Computed values

crystal, symmetry, system, functional, remark, result
Hf₂TiOs, P4/mmm, -, SCAN, -, DOS near E_F (about ±0.4 eV) 1.055 states/eV per atom
MgRh₂Ni, I4̄m2, -, PBEsol, "doubtful: the average over energy may be far from the value at the Fermi level itself, and can even change the other way", DOS near E_F (about ±0.4 eV) 1.074 states/eV per atom
La₃IrPt₂, C2/m, "Pd replacing Pt (PdPt) (site 2 of 2), 1 in every 12 substituted", mBEEF, -, DOS near E_F (about ±0.4 eV) 0.609 states/eV per atom
Ag₅Sn₂, P1̄, "Au replacing Ag (AuAg) (next to 8 Ag and 4 Sn), 1 in every 20 substituted", GAM, -, DOS near E_F (about ±0.4 eV) 0.304 states/eV per atom
MgCo₃O₆, C2/m, "Ni replacing Co (NiCo) (site 1 of 2), 1 in every 9 substituted", BEEF-vdW, -, DOS near E_F (about ±0.4 eV) 0.679 states/eV per atom; spin polarisation of the electronic states near the Fermi level -30.45 %; total spin magnetic moment of the cell 1.958 μB; largest single-site spin moment (m_max) 0.255 μB
Co₃GaAl₂Zn, C2/m, -, PBEsol, -, DOS near E_F (about ±0.4 eV) 0.535 states/eV per atom; spin polarisation of the electronic states near the Fermi level 5.95 %; largest single-site spin moment (m_max) 0.202 μB
Ca₂Pt₃ZnSi₄, P4̄m2, -, r2SCAN, -, DOS near E_F (about ±0.4 eV) 0.359 states/eV per atom
Sc₂SbS, Pnma, -, WC, -, DOS near E_F (about ±0.4 eV) 0.460 states/eV per atom
La₂AgCu₃As₄, P4̄m2, -, SOGGA, -, DOS near E_F (about ±0.4 eV) 0.227 states/eV per atom
PdAs2, Pa-3, -, PBEsol, -, DOS near E_F (about ±0.4 eV) 0.253 states/eV per atom
Mg₂RuPt₉, P4/mmm, -, r²SCAN+SOC, -, DOS near E_F (about ±0.4 eV) 0.895 states/eV per atom
NbSi4C5, P3m1, "Ta substituting for Nb, 1 in 7", HSE06, "doubtful: the cells may differ in a second way, such as a distortion that only some of them made, so their differences needn't come from the stated change", DOS near E_F (about ±0.4 eV) 0.129 states/eV per atom
Ba₂CuO₃, Immm, "La replacing Ba (LaBa), 1 in every 10 substituted", PBEsol, "doubtful: the average over energy may be far from the value at the Fermi level itself, and can even change the other way", DOS near E_F (about ±0.4 eV) 0.169 states/eV per atom
TiCu₂Al, Fm3̄m, "Au replacing Al (AuAl), 1 in every 8 substituted", r²SCAN+SOC, -, DOS near E_F (about ±0.4 eV) 0.364 states/eV per atom
TiTaNbIr, F4̄3m, -, r²SCAN+SOC, -, DOS near E_F (about ±0.4 eV) 0.778 states/eV per atom
NaAuGe, Imm2, "Zn replacing Au (ZnAu), 1 in every 8 substituted", vdW-DF2, -, DOS near E_F (about ±0.4 eV) 0.257 states/eV per atom
ZrTeS₂, Pm, -, rMS-RPBEl, -, DOS near E_F (about ±0.4 eV) 0.146 states/eV per atom
TiNbCo₆, Fm3̄m, -, HSE06, -, DOS near E_F (about ±0.4 eV) 0.302 states/eV per atom
BaMgAu₂Al₂, P3̄m1, "K replacing Ba (KBa), 1 in every 9 substituted", r²SCAN+SOC, -, DOS near E_F (about ±0.4 eV) 0.384 states/eV per atom
Hf₄Sb₂AsP, P3̄m1, "neutral As interstitial (Asᵢ), 32-site supercell", SCAN, -, DOS near E_F (about ±0.4 eV) 0.326 states/eV per atom
BaZn₂Ga₆, P4/mmm, "Li replacing Ga (LiGa) (10-fold site), 1 in every 24 substituted", HSE06, -, DOS near E_F (about ±0.4 eV) 0.289 states/eV per atom
MnNiS4, -, "P substituting for S (next to 1 Mn and 2 Ni) in a sheet, 1 in 24", PBEsol, "doubtful: the moment doesn't fit the electron count, so bands are partly filled on this k-mesh", DOS near E_F (about ±0.4 eV) 0.405 states/eV per atom; spin polarisation of the electronic states near the Fermi level -13.56 %; total spin magnetic moment of the cell 16.12 μB; largest single-site spin moment (m_max) 2.560 μB
TaW₃S₈, Imm2, "As replacing S (AsS) (site 4 of 4), 1 in every 16 substituted", r²SCAN+D3(BJ), -, DOS near E_F (about ±0.4 eV) 0.253 states/eV per atom
HfPtAl, P6̄2m, "Ag replacing Pt (AgPt) (next to 3 Al and 6 Hf), 1 in every 9 substituted", LDA, -, DOS near E_F (about ±0.4 eV) 0.396 states/eV per atom